Simulation summary

MACE-MPA-0 (machine-learned potential) run on cubic InAuMg [F-43m, #216], In-site Ag, 1 out of 16 finished: substitution energy = 0.54 eV